First-principles data

crystal  system  functional  remark  quadrupole coupling C_Q of ²H [MHz]  field-gradient asymmetry η
low-density amorphous InGaZnO<sub>4</sub> (5.53 g/cm³)  H atom (of a hydroxyl; nearest O at 0.967 and 2.45 Å; its O has Zn at 2.05 Å (which has 5 O), In at 2.22 Å (6 O), In at 2.25 Å (6 O)) at interstitial H (charge +1; as a hydroxyl; nearest metals Zn at 2.6 Å, In at 2.7 Å, In at 2.8 Å, Ga at 3.2 Å and Ga at 3.2 Å)  DFT-r2SCAN  such values missed their lab check, which had only other elements; a learned potential made the glass; includes a lasting rearrangement of the glass  0.298  0.01